- Ho3Cu4Ge4 (space group Immm, no. 71): DFT (r2SCAN) (remark: 4f moments left out) magnetic moment per atom 0.0 μ_B/atom
- Fe6AlGe (space group P4/mmm), (001) surface: DFT (r2SCAN) surface energy σ 2.1 J/m^2
- (100) Lu2MnSe4 surface (space group Fd-3m, no. 227): DFT (r2SCAN) surface energy σ 0.6 J/m^2
- Fe2Co2Al (space group R-3m, no. 166): r²SCAN+rVV10 magnetic moment per atom 1.7 μ_B/atom
- Mn7PdN2 (space group P4/mmm, no. 123): DFT (r2SCAN) (remark: the magnetic order is undecided) magnetic moment per atom 1.0 μ_B/atom
- TbCuGe (space group P63mc): DFT-PBEsol V/N 18 A^3/atom
- SrAg2Ge2 (space group I4/mmm, no. 139): DFT (r2SCAN) ρ 6.94 g/cm³, energy relative to competing phases -4 meV atom⁻¹, cohesive energy per atom 3.42 eV atom⁻¹, D(E_F) 0.29 per eV per atom
- cadmium silicon phosphide (CdSiP2) (space group I-42d, no. 122): r²SCAN+rVV10 incompressibility 86 GPa; vs measured: bulk modulus = 97 GPa (chalcopyrite)
- delafossite copper aluminum oxide (space group R-3m, no. 166): G0W0 with the Bethe-Salpeter equation (from r²SCAN) (remark: estimated for the indirect exciton, with the direct one at 2.78 eV) calculated optical bandgap at the G0W0/BSE level 2.66 eV
- (110) Fe14CoSi surface (space group Cmmm, no. 65): DFT (r2SCAN) surface energy σ 2.5 J/m^2
- Nb4GaC2 (space group P6_3/mmc, no. 194), double counting: fixed, bands: pbesol, kelvin: 600: PBEsol+DMFT at 600 K with a fixed double counting, paramagnetic DMFT bandgap E_g in the PM phase 0.0 eV, DMFT mass renormalization 1.09, γ per formula unit (DMFT) 11.1 mJ/(mol K²), maximum single-axis long-lived local moment of the paramagnetic phase from DMFT 0.12 μB, highest DMFT-calculated instantaneous local moment along the quantization axis 1.70 μB
- PdAu3In (space group Cmcm, no. 63): the RPA on formation and cohesion (on r²SCAN's orbitals) RPA cohesive energy 3.45 eV atom⁻¹
- SrCaAl4O8 (space group P2_1, no. 4): diffusion Monte Carlo on cohesion (with LDA's fixed nodes, against r²SCAN) DMC correction to the cohesive energy -0.03 eV atom⁻¹
- Ba2Ag2HfSe5 (space group C2/m), (111) surface: r²SCAN+rVV10 surface energy σ 0.6 J/m^2
- MnCoSi2 (space group P2_1, no. 4), pair: Co Mn: a learned potential minimum MLIP antisite pair formation energy (cells relaxed with the MLIP, not with DFT) -0.06 eV, E(lowest other ordering) − E(crystal) from an ML potential (ML-relaxed cells without DFT relaxation, smallest cells only unless clearly negative in another) -19 meV atom⁻¹
- (111) sodalite-type Ca4Al6O12S surface (space group I-43m, no. 217): DFT (r2SCAN) (remark: may be polar) surface energy σ 1.5 J/m^2